Simulation summary

Ru$_{2}$TaTi (P4/mmm, no. 123) by GGA-PBEsol => calculated band-gap energy 0.00 eV
GaInS$_{2}$, 2D form, parallel bilayer, S-on-S stacking by PBE+D3 => calculated band-gap energy 1.64 eV
C$_{2}$HfSi (P6$_{3}$mc, no. 186) by DFT-LDA => calculated band-gap energy 1.00 eV
BiSbTe$_{3}$, 2D form, bilayer, 180° twist, Te on top of Te by PBE+D3(BJ) => calculated band-gap energy 0.64 eV
WMoSe2TeS (P3m1), 1 + 1 superlattice by GLLB-SC => calculated band-gap energy 0.59 eV
bismuth trisulfide, 2D form, bilayer, 180° twist, S on top of S by DFT-LDA => calculated band-gap energy 0.84 eV
CoGe$_{2}$Ni$_{2}$PdSi$_{2}$ (Pm, no. 6), superlattice with a 2 + 2 repeat by GGA-PBEsol => calculated band-gap energy 0.00 eV
wurtzite aluminum arsenide by r2SCAN meta-GGA => calculated band-gap energy 2.12 eV; vs lab value: AlAs (F-43m): band gap 2.16 eV (approximate)
NbO$_{8}$Sc$_{2}$Ta (P2, no. 3), superlattice with a 1 + 1 repeat by HSE03 => calculated band-gap energy 5.19 eV
AlFe$_{2}$W (Fm-3m, no. 225) by GGA-PBEsol => calculated band-gap energy 0.00 eV
Co$_{4}$IrPdPt$_{2}$ (P2/c, no. 13), superlattice with a 2 + 2 repeat by GGA-PBEsol => calculated band-gap energy 0.00 eV
Cd$_{4}$SSe$_{2}$Te (P3m1, no. 156), superlattice with a 1 + 1 repeat by r2SCAN+rVV10 => calculated band-gap energy 0.41 eV
wolframite-type ScTaO4 (P2/c) by HSE03 => calculated band-gap energy 5.64 eV
tungsten telluride, 2D form, bilayer, 0° twist, Te atop W by HSE06@PBE => calculated band-gap energy 1.42 eV
SeTeW, 2D form by HSE06@PBE => calculated band-gap energy 1.93 eV
AlCu$_{2}$O$_{4}$Sc (P-6m2, no. 187), superlattice with a 2 + 2 repeat by r2SCAN meta-GGA => calculated band-gap energy 2.25 eV